VO2(R), pressure: 4.5 GPa by TASK -> density of states within about 0.2 eV of the Fermi energy 0.442 states/eV per atom, spin polarisation of the electronic states near the Fermi level 100 %, largest atomic spin magnetic moment 1.217 μB
monoclinic MoWSiGe3 [Cm, no. 8], -0.5% uniaxial deformation along [100] by HSEsol -> computed band-gap energy 0.00 eV
cubic AlRhTiMg [F-43m, no. 216] by PBEsol -> bulk elastic modulus 140 GPa
zinc-blende CdSe [F-43m], -3% biaxial strain in the (110) plane, other dimensions held by PBEsol -> lowest zone-center optical phonon frequency (negative if imaginary) 183.8 cm-1